Computed values

At the PBEsol+DMFT level, the Ti-Hf compound TiHf2 (Cmmm, #65) (remark: doubtful: differences from other cells or methods may come from unequal k-meshes, smearings or other settings) shows a quasiparticle mass renormalization of 1.154.